Computed values

At the r²SCAN+rVV10 level, orthorhombic TlPbGaS$_3$ (Cmcm) shows an E_above_hull of 94 meV/atom, a cohesive energy per atom of 3.60 eV/atom, a mass density of 6.01 g/cm³ and a SOC-corrected formation energy of -0.576 eV/atom.
According to r²SCAN, monoclinic LiCuPaS$_3$ (P2$_1$/m) has a m$_e$* of 14.00 mₑ.
According to r²SCAN+rVV10, orthorhombic ordered K$_{0.5}$Li$_{0.5}$NpSe$_2$ (Cmcm) has a magnitude of the Np spin magnetic moment with spin-orbit coupling of 3.59 μB.
At the r²SCAN level, cubic Ca$_6$RuO$_8$ (Fm-3m) shows a net magnetization of 0.00 μ_B/atom.
According to r²SCAN, hexagonal UAu$_2$ (P6/mmm) has an ε$_2$ at 0.5 eV excluding the intraband (Drude) term of 53, an ε$_2$ at 0.75 eV excluding the intraband (Drude) term of 60, an ε$_2$ at 1 eV excluding the intraband (Drude) term of 51, an ε$_2$ at 1.25 eV excluding the intraband (Drude) term of 40, an ε$_2$ at 1.5 eV excluding the intraband (Drude) term of 30 and an ε$_2$ at 2 eV excluding the intraband (Drude) term of 20.
According to r²SCAN, orthorhombic Zr$_3$Cu$_4$Sn$_4$ (Immm) has a g(E$_F$) of 0.48 per eV per atom.
At the r²SCAN+rVV10 level, Ba2GaAlTe5 (Cmc21) shows a m*$_{DOS}$ (electrons) of 0.54 mₑ, an effective density of states for electrons at room temperature of 1e+19 per cm³, an energy distance from the lowest conduction band to the next of 0.19 eV, a hole effective mass of 0.59 mₑ, an effective hole mass for density of states calculations of 0.83 mₑ and a VB effective density of states at room temperature of 1.9e+19 per cm³.
According to r²SCAN+rVV10, monoclinic K$_6$Br$_5$F (C2/m) has an energy separation ΔE to the next valence band of 0.00 eV.
According to r²SCAN, Ca7Mg6Si14 (P6/mmm) has an average QTAIM charge of Ca of 1.38 e, an average QTAIM charge of Mg of 1.52 e and an average QTAIM charge of Si of -1.34 e.
According to r²SCAN+rVV10, orthorhombic SBr$_4$ (Ama2) has a mean Bader basin volume V$_{Bader}$ of S of 20.6 Å^3 and a mean Bader basin volume V$_{Bader}$ of Br of 33.3 Å^3.
According to r²SCAN, tetragonal CrNi$_2$Ir (P4/mmm) has a chromium site moment of 2.44 μB, a nickel site moment of -0.37 μB and an iridium site moment of -0.34 μB.
At the r²SCAN+U level, monoclinic NiAu$_2$F$_8$ (P2$_1$/c) shows an average QTAIM charge of Ni of 1.55 e, an average QTAIM charge of Au of 1.58 e and an average QTAIM charge of F of -0.59 e.
According to r²SCAN, Cu2Sn (P4/nmm) has a volume-normalized absorption cross section of a small nanosphere in water (400–700 nm) of 16 μm²/μm³ and a volume-normalized absorption cross section of a small nanosphere in water (700–1350 nm) of 2.4 μm²/μm³.
At the r²SCAN level, cubic Ag$_4$Cu$_6$F$_{19}$ (I23) shows a m*$_{DOS}$ (electrons) of 33 mₑ, an effective density of states for electrons at room temperature of 4.8e+21 per cm³, an energy distance to the next-lowest conduction band with the same spin orientation of 0.00 eV, a hole effective mass of 32 mₑ, an effective hole mass for density of states calculations of 15 mₑ and a VB effective density of states at room temperature of 1.5e+21 per cm³.
According to r²SCAN+rVV10, C13H12N4O7 (P-1) has an occupation n_2p per N atom of 2.8 and a mean energy of the filled nitrogen 2p states measured from the valence band edge of -6.71 eV.
According to r²SCAN, trigonal La$_2$Au$_6$Zn (P-3m1) has a real relative permittivity (n² − k²) at 633 nm of -11 and an ε$_2$ at 633 nm of 17.
At the r²SCAN level, Am8Sb3O8 (C2/m) shows a ρλ figure of merit along the worst transport axis of 107 ×10⁻¹⁶ Ω m² and a spin polarization of the current of -69 %.
At the r²SCAN level, monoclinic Cu$_2$Ag$_8$In (C2/m) shows a calculated band gap of 0.00 eV.
According to HSE06, monoclinic C$_4$H$_7$N$_9$ (P2$_1$/c) has a calculated band gap of 4.65 eV.
At the r²SCAN level, Sr2MgIn7 (P-4m2) shows an unscreened plasma energy of the conduction electrons of 4.14 eV, a lowest bare plasma energy over all polarisations of 2.33 eV, a lowest plasmon frequency of 11.02 eV, a −ε$_1$/ε$_2$ at 633 nm of 0.11, a total solar absorptance of an opaque surface of 39 % and a daylight transmission at 10 nm thickness of 17 %.
At the r²SCAN level, hexagonal La$_3$Co$_{13}$B$_2$ (P6/mmm) shows a La 5d projected DOS at the Fermi level (states/eV per La atom) of 0.38, a La 4f projected DOS at the Fermi level (states/eV per La atom) of 0.10, a Co 3d projected DOS at the Fermi level (states/eV per Co atom) of 1.03 and a B 2p projected DOS at the Fermi level (states/eV per B atom) of 0.23.
At the r²SCAN level, trigonal YMg$_2$Ga$_3$ (P-3m1) shows an ε$_2$ at 3 eV excluding the intraband (Drude) term of 14 and an ε$_2$ at 5 eV excluding the intraband (Drude) term of 4.2.
At the r²SCAN+rVV10 level, C16H30Al2N2O2 (P-1) shows an E_above_hull of 193 meV/atom, a cohesive energy per atom of 4.42 eV/atom and a mass density of 1.27 g/cm³.
At the r²SCAN level, orthorhombic YPtGe$_2$ (Immm) shows a ⟨ε$_2$^inter⟩ (800–2500 nm) of 22.